Calculated properties

| Formula | Symmetry | Case | Functional | Remark | Result |
|---|---|---|---|---|---|
| RuPt3 | P4/nmm | at 5 GPa | revTPSS | - | DOS within ~0.2 eV of EF 1.267 states/eV per atom |
| Cr2TaMoC4 | Pmm2 | +1.5% uniaxial strain along [010], other dimensions held | N12 | - | DOS within ~0.2 eV of EF 0.507 states/eV per atom |
| Nb2TiGeC4 | P3m1 | on the lattice of Nb2TiSiC4 | vdW-DF3-opt2 | - | DOS within ~0.2 eV of EF 0.463 states/eV per atom |
| titanium tritelluride (TiTe3) | P4/mmm | on the lattice of SnTe3 | DFT-HSE06 | - | DOS within ~0.2 eV of EF 0.281 states/eV per atom; degree of spin polarisation around EF 18.38 %; largest local spin magnetic moment μ_spin 1.663 Bohr magnetons |
| CaCu3O4 | Cmmm | -1.5% uniaxial strain along [010] | optB86b-vdW+SOC | - | DOS within ~0.2 eV of EF 0.338 states/eV per atom; largest local spin magnetic moment μ_spin 0.152 Bohr magnetons; largest magnitude of the atomic orbital moment μL 0.029 Bohr magnetons |
| Nb4W2Mo3 | P-3m1 | - | mBEEF | doubtful | DOS within ~0.2 eV of EF 0.553 states/eV per atom |
| In2Ga3As2Bi3 | Imm2 | -0.75% biaxial strain in the (001) plane | DFT (LDA) | - | DOS within ~0.2 eV of EF 0.107 states/eV per atom |
| HfCrN | P4/nmm | +1% uniaxial strain along [001] | rev-vdW-DF2 | - | DOS within ~0.2 eV of EF 0.520 states/eV per atom |
| MoSTe | P3m1 | - | DFT (LDA) | - | DOS within ~0.2 eV of EF 0.398 states/eV per atom |
| Sr2RhCdN | P4/mmm | -2% uniaxial strain along [001] | DFT-HSE06 | - | DOS within ~0.2 eV of EF 0.255 states/eV per atom |
| Ti3Ir2NiPb2Si | Amm2 | on the lattice of Ti3Ir2NiGa2Si | DFT-PBEsol | - | DOS within ~0.2 eV of EF 0.830 states/eV per atom |
| zinc monosulfide (ZnS) | Pm-3m | - | DFT-r2SCAN | - | DOS within ~0.2 eV of EF 0.555 states/eV per atom; mean Fermi speed 5.534 10⁵ m/s |
| Ti2FeN | P63/mmc | - | PBEsol+SOC | - | DOS within ~0.2 eV of EF 0.564 states/eV per atom; largest local spin magnetic moment μ_spin 0.822 Bohr magnetons; largest magnitude of the atomic orbital moment μL 0.023 Bohr magnetons |
| ZrFeRhGa | F-43m | - | DFT (LDA) | - | DOS within ~0.2 eV of EF 0.183 states/eV per atom; mean Fermi speed 2.847 10⁵ m/s |
| nickel digermanide (NiGe2) | C2/m | - | MVS | - | DOS within ~0.2 eV of EF 0.306 states/eV per atom |
| MnNi6Zn | P-6m2 | -2.4% uniaxial strain along [1-100] | DFT-r2SCAN | - | DOS within ~0.2 eV of EF 0.654 states/eV per atom; degree of spin polarisation around EF -47.97 %; largest local spin magnetic moment μ_spin 3.630 Bohr magnetons; uniaxial tensile stress (negative in compression) -5.137 GPa |
| Zn2GeVAs4 | I-42m | on the lattice of Zn2GeSiAs4 | DFT-PBEsol | - | DOS within ~0.2 eV of EF 0.280 states/eV per atom; degree of spin polarisation around EF 80.89 %; largest local spin magnetic moment μ_spin 1.014 Bohr magnetons |
| Pd2Ge | P4/nmm | +2.4% biaxial strain in the (001) plane, other dimensions held | DFT-r2SCAN | - | DOS within ~0.2 eV of EF 0.192 states/eV per atom; strain energy per atom 16.93 meV atom⁻¹; average in-plane normal stress (+ tensile, − compressive) 6.931 GPa |
| MoTiS2Se2 | P-6m2 | - | rev-vdW-DF2 | - | DOS within ~0.2 eV of EF 0.456 states/eV per atom |
| Nb6CuAsP | P-6 | +2.4% biaxial strain in the (0001) plane, other dimensions held | DFT-r2SCAN | - | DOS within ~0.2 eV of EF 0.854 states/eV per atom; strain energy per atom 21.70 meV atom⁻¹; average in-plane normal stress (+ tensile, − compressive) 8.352 GPa |
| TiWNiAl5 | P2 | +1.5% uniaxial strain along [010] | rSCAN | - | DOS within ~0.2 eV of EF 0.583 states/eV per atom |
| ruthenia (RuO2) | P42/mnm | +3% shear strain between [110] and [001] | DFT-PBEsol | - | DOS within ~0.2 eV of EF 0.588 states/eV per atom; strain energy per atom 3.321 meV atom⁻¹; shear stress 3.457 GPa |
| Co3Ni4 | C2/m | - | DFT-r2SCAN | - | DOS within ~0.2 eV of EF 0.856 states/eV per atom; degree of spin polarisation around EF -67.23 %; largest local spin magnetic moment μ_spin 1.961 Bohr magnetons |
| Hf6HgBi2 | P-62m | on the lattice of Hf6ZnBi2 | DFT-r2SCAN | - | DOS within ~0.2 eV of EF 0.496 states/eV per atom |
| LuRhIn5 | P4/mmm | - | DFT-PBEsol | - | DOS within ~0.2 eV of EF 0.322 states/eV per atom |
| HfAg | P4/nmm | - | DFT-HSE06 | - | DOS within ~0.2 eV of EF 0.408 states/eV per atom; mean Fermi speed 5.897 10⁵ m/s |
| NbMo2Se4Te2 | P-6m2 | +1.6% uniaxial strain along [11-20], other dimensions held | r2SCAN+D3(BJ) | - | DOS within ~0.2 eV of EF 0.278 states/eV per atom; degree of spin polarisation around EF -3.12 %; largest local spin magnetic moment μ_spin 0.392 Bohr magnetons; strain energy per atom 2.012 meV atom⁻¹; uniaxial tensile stress (negative in compression) 1.563 GPa |
| Y2Pd4In3 | P-3m1 | - | DFT-HSE06 | - | DOS within ~0.2 eV of EF 0.332 states/eV per atom |
| MnHg3Se4 | P-43m | +1% biaxial strain in the (111) plane | r2SCAN+rVV10 | - | DOS within ~0.2 eV of EF 0.036 states/eV per atom; degree of spin polarisation around EF 87.27 %; largest local spin magnetic moment μ_spin 4.367 Bohr magnetons; strain energy per atom 1.377 meV atom⁻¹; average in-plane normal stress (+ tensile, − compressive) 0.804 GPa |
| Cr5Ir | P4/mmm | at 4 GPa | DFT-PBEsol | doubtful: the average over energy may be far from the value at the Fermi level itself, and can even change the other way | DOS within ~0.2 eV of EF 1.014 states/eV per atom |
| YAuZn2Ge | I4mm | on the lattice of CaAuZn2Ge | DFT-r2SCAN | - | DOS within ~0.2 eV of EF 0.339 states/eV per atom |
| Au2Cu3NiIn2 | Amm2 | - | DFT-HSE06 | - | DOS within ~0.2 eV of EF 0.282 states/eV per atom |